First-principles data

At the transition-state theory on rev-vdW-DF2//r²SCAN+rVV10 level, the reaction MoCl5 → MoCl4* + Cl* at a full inhibitor layer of FC6H4NH2 (bound by FC6H4NH2 → C6H5NF* + ½ H2; 2.7 per nm²), less one molecule per cell, on clean W(110) (1.48 nm² cell, gas at 10 Pa) (remark: not checked against measurements; the inhibitors move aside, over an unknown barrier; with estimated vibrations) shows a Arrhenius activation energy of the reaction from the adsorbed state (400 °C) of 0.35 eV, a log10 of the rate constant of the reaction from the adsorbed state in s⁻¹ (400 °C) of 10.6, a log10 of the reverse rate constant in s⁻¹ (400 °C) of 2.8 and a log10 of the reaction probability per collision (400 °C) of 0.0.
At the transition-state theory on rev-vdW-DF2//r²SCAN+rVV10 level, the reaction RuCp2 → C10H9Ru* + H* (by C-H scission, and then H2O leaves to the gas, taking the surface's OH with it; RuCp2 = bis(cyclopentadienyl)ruthenium) on amorphous MoO3 with 4.1 OH per nm² (a model of molybdenum's native oxide) (1.46 nm² cell, gas at 10 Pa) (remark: this method missed its lab check on sticking probabilities; a lower path may exist; a spin crossing wasn't calculated; a structure isn't fully relaxed; an electron probably moves on adsorption; an upper limit; from a constrained structure, not a true saddle; its electronic state is in doubt; one patch of a glass that a learned potential made; the adsorbed molecule is an ion; the path was followed in a higher electronic state; with estimated vibrations) shows a log10 of the net rate per site in s⁻¹, ignoring competing reactions (150 °C) of -8.1, a log10 of the net rate per site in s⁻¹, ignoring competing reactions (250 °C) of -6.5, a log10 of the net rate per site in s⁻¹, ignoring competing reactions (350 °C) of -5.4 and a log10 of the net rate per site in s⁻¹, ignoring competing reactions (450 °C) of -4.6.
At the transition-state theory on r²SCAN+rVV10 level, the reaction [C4H9S]* + MoO2Cl2 → Cl* + [C4H9S]MoO2Cl at a full inhibitor layer of butanethiol (bound by BuSH → C4H9S* + ½ H2; 5.0 per nm²), less one molecule per cell, on Mo(110)-(2×1)-O (0.5 ML, threefold hollow sites) (1.82 nm² cell, gas at 10 Pa) (remark: not checked against measurements; from a constrained structure, not a true saddle; the products lie above the transition state; the reference layer relaxed to a lower form; the top may be a constrained point on the way into the layer; with estimated vibrations) shows a Arrhenius activation energy of the reaction from the adsorbed state (400 °C) of 0.26 eV, a log10 of the prefactor of the reaction from the adsorbed state in s⁻¹ (400 °C) of 11.8, a log10 of the rate constant of the reaction from the adsorbed state in s⁻¹ (400 °C) of 9.8, a log10 of the reverse rate constant in s⁻¹ (400 °C) of 9.5 and a log10 of the reaction probability per collision (400 °C) of -5.1.
At the transition-state theory on r²SCAN+rVV10 level, triisobutylaluminium adsorbed on a full inhibitor layer of (dimethylamino)trimethylsilane (bound by SiMe3(NMe2) → SiC5H14N* + ½ H2; 1.9 per nm²), less one molecule per cell, on clean Ru(0001) (1.57 nm² cell, gas at 10 Pa) (remark: not checked against measurements; with estimated vibrations) shows a log10 of the equilibrium fractional coverage by the intact molecule, ignoring reactions (250 °C) of 0.0.
According to transition-state theory on ωB97M-V//r²SCAN+rVV10, HfCl4 adsorbed on a full inhibitor layer of phenol (bound by phenol → C6H5O* + H*; 1.7 per nm²), less one molecule per cell, on amorphous Si3N4 film surface with NH2 and NH site densities of 4.3 and 4.3 nm⁻², respectively (1.16 nm² cell, gas at 10 Pa) (remark: not checked against measurements; one patch of a glass that a learned potential made; the slab has a lower form; with estimated vibrations) has a log10 of the equilibrium fractional coverage by the intact molecule, ignoring reactions (250 °C) of 0.0.
According to optB88-vdW//r²SCAN+rVV10, HfCl4 adsorbed on a full inhibitor layer of 1,2-ethanedithiol (bound by ethanedithiol + OH* → C2H5S2* + H2O; 3.3 per nm²), less one molecule per cell, on a-HfO2 slab with 6.7 surface OH per nm² (1.19 nm² cell) (remark: not checked against measurements; one patch of a glass that a learned potential made) has a molecular adsorption energy (negative if bound) of -1.32 eV.
At the rev-vdW-DF2//r²SCAN+rVV10 level, the reaction MoH(C5H5)2* + H2 → MoH2(C5H5)2* + H* (with that H on an atom that held the fragment, and then MoC10H12 leaves to the gas) on amorphous SiO2 with adsorbed O-MoH(C5H5)2* (OH density 4.1 per nm²) from the reaction of molybdenocene dihydride with O-H* that releases H2 (1.45 nm² cell) (remark: not checked against measurements; an approximate top, which may be no true saddle; one patch of a glass that a learned potential made; the precursor's own reaction is doubtful; the slab has a lower form) shows an activation barrier (from the adsorbed state) of 1.21 eV and a transition-state energy (relative to the separated reactants) of 1.07 eV.
According to transition-state theory on r²SCAN+rVV10, the reaction Ru(EtCp)2 → C14H17Ru* + H* (by C-H scission; Ru(EtCp)2 = bis(ethylcyclopentadienyl)ruthenium) at a full inhibitor layer of bis(dimethylamino)dimethylsilane (bound by SiMe2(NMe2)2 + H* → SiC4H12N* + C2H7N; 1.9 per nm²) on disordered RuO2 layer on Ru(0001), with 3.8 OH per nm² (a model of ruthenium's native oxide) (1.57 nm² cell, gas at 10 Pa) (remark: not checked against measurements; an unconfirmed saddle; one patch of a glass that a learned potential made; the product can fall back, so it assumes a further step that takes 1 s; with estimated vibrations) has a log10 of the net rate per site in s⁻¹, ignoring competing reactions (150 °C) of -34.9, a log10 of the net rate per site in s⁻¹, ignoring competing reactions (250 °C) of -31.0 and a log10 of the net rate per site in s⁻¹, ignoring competing reactions (350 °C) of -28.4.
According to transition-state theory on rev-vdW-DF2//r²SCAN+rVV10, H2 adsorbed on a full inhibitor layer of 1-hexyne (bound by BuCCH → C6H9* + ½ H2; 5.6 per nm²) on bare TiN(100) (1.78 nm² cell) (remark: r2SCAN+rVV10 missed its lab check on layers' densities and losses; may be too slow, as its settled product isn't used) has a Arrhenius activation energy of molecular desorption (250 °C) of 0.18 eV, a log10 of the rate constant of molecular desorption in s⁻¹ (150 °C) of 12.6 and a log10 of the rate constant of molecular desorption in s⁻¹ (250 °C) of 13.0.
According to transition-state theory on rev-vdW-DF2//r²SCAN+rVV10, the reaction Ru(acac)2(CO)2 → C12H13O6Ru* + H* (by C-H scission; Ru(acac)2(CO)2 = bis(acetylacetonato)dicarbonylruthenium) on clean Co(0001) (1.47 nm² cell, gas at 10 Pa) (remark: this method missed its lab check on sticking probabilities; a higher saddle may lie on the way; an unconfirmed saddle; crowded by its periodic images; from a constrained structure, not a true saddle; the adsorbed molecule has a nearly broken bond) has a Arrhenius activation energy of the reaction from the adsorbed state (250 °C) of 0.20 eV and a log10 of the rate constant of the reaction from the adsorbed state in s⁻¹ (250 °C) of 11.0.
At the optB88-vdW//r²SCAN+rVV10 level, the reaction CCTBA → Co2(CO)5(C6H10)* + CO* (CCTBA = dicobalt hexacarbonyl tert-butylacetylene) at a full inhibitor layer of aniline (bound by aniline → C6H6N* + ½ H2; 5.4 per nm²), less one molecule per cell, on clean Cu(111) (1.48 nm² cell) (remark: not checked against measurements; a higher saddle may lie on the way; a surface atom is drawn up, over an unknown barrier; an unconfirmed saddle) shows a transition-state energy (relative to the separated reactants) of 1.90 eV and an activation barrier (from the adsorbed state) of 2.96 eV.
At the transition-state theory on HSE06-D3(BJ)//r²SCAN+rVV10 level, MoOF4 adsorbed on a full inhibitor layer of acetylacetone (enol) (bound by Hacac + OH* → C5H7O2* + H2O; 3.6 per nm²), less one molecule per cell, on a-Al2O3 slab with 7.2 surface OH per nm² (1.11 nm² cell, gas at 10 Pa) (remark: not checked against measurements; one patch of a glass that a learned potential made; the slab has a lower form; with estimated vibrations) shows a log10 of the equilibrium fractional coverage by the intact molecule, ignoring reactions (400 °C) of -5.3.
At the transition-state theory on optB88-vdW//r²SCAN+rVV10 level, the reaction O-[C6H11]* + Hf(NMe2)4 → O-Hf(NMe2)3* + [C6H11]NMe2* (Hf(NMe2)4 = tetrakis(dimethylamido)hafnium) at a full inhibitor layer of 3-hexyne (bound by hexyne + H* → C6H11*; 2.8 per nm²) on (0001) surface of wurtzite CoO bearing 5.7 bridging OH groups per square nanometre, representing cobalt native oxide (1.40 nm² cell, gas at 10 Pa) (remark: not checked against measurements; from a constrained structure, not a true saddle; other bonds change too; this method nearly closes the oxide's gap; with estimated vibrations) shows a Arrhenius activation energy of the reaction from the adsorbed state (250 °C) of 3.87 eV, a log10 of the rate constant of the reaction from the adsorbed state in s⁻¹ (250 °C) of -27.3 and a log10 of the reaction probability per collision (250 °C) of -39.8.
At the rev-vdW-DF2//r²SCAN+rVV10 level, MoO2Cl2 adsorbed on a full inhibitor layer of butanethiol (bound by BuSH + OH* → C4H9S* + H2O; 5.5 per nm²) on hydroxylated w-ZnO(0001) with 5.6 bridging OH nm⁻² (1.44 nm² cell) (remark: not checked against measurements; the polar slab has an unscreened field) shows a molecular adsorption energy (negative if bound) of -0.24 eV.
According to transition-state theory on r²SCAN+rVV10, the reaction Cl* + Hf(MeCp)2Me(OMe) → Me* + Hf(MeCp)2Cl(OMe) (Hf(MeCp)2Me(OMe) = methoxo(methyl)bis(methylcyclopentadienyl)hafnium) on Cl/Si(100)-(2×1) at one Cl per dimer atom (1.18 nm² cell, gas at 10 Pa) (remark: this method missed its lab check on sticking probabilities; a lower path may exist; the saddle covers only part of the step) has a log10 of the net rate per site in s⁻¹, ignoring competing reactions (150 °C) of -4.8, a log10 of the net rate per site in s⁻¹, ignoring competing reactions (250 °C) of -4.4, a log10 of the net rate per site in s⁻¹, ignoring competing reactions (350 °C) of -4.2 and a log10 of the net rate per site in s⁻¹, ignoring competing reactions (450 °C) of -4.0.
According to transition-state theory on r²SCAN+rVV10, the reaction Ru(Et-chd)* + H2 → Ru(H2)* + Et-chd (with the co-reactant's H-H bond parted) on amorphous Ta2O5 with 4.7 OH per nm², carrying the product of Ru(PhEt)(Et-chd) → RuC8H12* + C8H10* (and then C8H10 leaves to the gas) (1.27 nm² cell, gas at 10 Pa) (remark: not checked against measurements; a barrierless path may exist; a higher saddle may lie on the way; a lower path may exist; one patch of a glass that a learned potential made; the precursor's own reaction is doubtful; the slab has a lower form) has a log10 of the reaction probability per collision (250 °C) of -14.0.
At the transition-state theory on HSE06-D3(BJ)//r²SCAN+rVV10 level, the reaction O-H* + Zr(NMe2)4 → O-Zr(NMe2)3* + HNMe2 (Zr(NMe2)4 = tetrakis(dimethylamido)zirconium) at a full inhibitor layer of butanethiol (bound by BuSH + OH* → C4H9S* + H2O; 3.0 per nm²), less one molecule per cell, on hydroxylated monoclinic ZrO2(-111) with 4.5 bridging OH nm⁻² (1.33 nm² cell, gas at 10 Pa) (remark: not checked against measurements; an unconfirmed saddle; other bonds change too; with estimated vibrations) shows a Arrhenius activation energy of the reaction from the adsorbed state (250 °C) of 0.40 eV, a log10 of the rate constant of the reaction from the adsorbed state in s⁻¹ (250 °C) of 9.3, a log10 of the reverse rate constant in s⁻¹ (250 °C) of 10.9 and a log10 of the reaction probability per collision (250 °C) of -1.0.
At the r²SCAN+rVV10 level, the reaction Ru(dmbd)(CO)3 → C9H9O3Ru* + H* (by C-H scission; Ru(dmbd)(CO)3 = tricarbonyl(2,3-dimethylbutadiene)ruthenium) on bare NiSi(010), in the setting Pnma, whose b is the shortest axis (1.13 nm² cell) (remark: this method missed its lab check on barriers; a lower path may exist; the slab has a lower form) shows a transition-state energy (relative to the separated reactants) of -0.81 eV.
At the transition-state theory on r²SCAN+rVV10 level, H2 adsorbed on amorphous WO3 with 4.1 OH per nm² (a model of tungsten's native oxide), carrying the product of Ru(PhEt)(Et-chd) → Ru(PhEt)* + Et-chd (1.46 nm² cell) (remark: not checked against measurements; one patch of a glass that a learned potential made; the precursor's own reaction is doubtful) shows a log10 of the rate constant of molecular desorption in s⁻¹ (350 °C) of 13.1 and a log10 of the rate constant of molecular desorption in s⁻¹ (450 °C) of 13.0.
According to r²SCAN+rVV10, the reaction RuO4 → RuO3* + O* on clean Rh(111) (0.99 nm² cell) (remark: r2SCAN+rVV10's magnetism here may be an artefact) has a Ru-O distance at the transition state (a bond that the reaction breaks) of 2.41 Å, a lower bound on the transition state's imaginary frequency of 157 cm-1 and a zero-point correction to the transition-state energy (relative to the separated reactants) of -0.04 eV.